DFT results

Crystal & Space group & Theory & Remark & Result \\
\hline
AlMnSr$_{2}$O$_{5}$ & Ima2 & HSE & - & theoretical electronic band gap 2.95 eV \\
Pb2SnF6 & P31m & HSE & - & theoretical direct gap E$_{g}$^dir 3.56 eV \\
BiHgK & I4$_{1}$md & LDA & - & cell volume per atom 34.4 Å³ per atom \\
V$_{2}$LiO$_{5}$ & P4/nmm & r2SCAN+U & - & formation energy from the elements -2.40 eV/atom \\
Mn$_{2}$NaHO$_{2}$ & Cc & r²SCAN & - & magnetic moment 0.00 μ_B/atom \\
Ir$_{2}$LaSb$_{2}$ & P4/nmm & r²SCAN & - & maximum atomic magnetic moment μ$_{max}$ 0.35 Bohr magnetons; net magnetization 0.04 T; magnitude of the spin polarisation of the Fermi-level density of states 13 %; magnetic energy difference ΔE = E$_{other}$ − E$_{FM}$ (lowest-energy other order) 0.0 meV per magnetic atom \\
IrCaSb & P$\bar{6}$2m & r²SCAN & - & cell volume per atom 21.2 Å³ per atom \\
Zn$_{9}$Sm & P6/mmm & r2SCAN+rVV10 & 4f moments left out & magnetic moment 0.00 μ_B/atom \\
BiTlSeI$_{2}$ & P2$_{1}$/m & r2SCAN+rVV10 & - & theoretical band gap E$_{g}$ of an isolated single layer 1.73 eV \\
Pb$_{10}$Si$_{6}$O$_{21}$Cl$_{2}$ & P6$_{3}$/m & HSE & - & theoretical electronic band gap 3.78 eV \\
Tl3InTe3 & P-1 & r2SCAN+rVV10 & - & G-modulus 8.9 GPa; Young's modulus (Y) 23.3 GPa \\
BaPdC$_{4}$N$_{4}$ & P4/mmm & r²SCAN & - & crystal density 2.69 g/cm^3; cohesive energy of the solid 5.75 eV/atom \\
AlGaCu$_{2}$Se$_{4}$ & P$\bar{4}$2c & r²SCAN & - & formation energy from the elements -0.66 eV/atom \\
LuOs2 & Fd-3m & r²SCAN & - & crystal density 17.76 g/cm^3; formation energy with respect to competing phases 60 meV atom⁻¹; cohesive energy of the solid 7.20 eV/atom; N(E$_{F}$) 1.01 per eV per atom \\
ZnReSc & Cmcm & r²SCAN & - & theoretical electronic band gap 0.00 eV \\
Nb$_{5}$Ba$_{4}$O$_{11}$ & P4/mmm & r²SCAN & - & crystal density 6.52 g/cm^3; formation energy with respect to competing phases 48 meV atom⁻¹; cohesive energy of the solid 6.39 eV/atom; N(E$_{F}$) 0.14 per eV per atom \\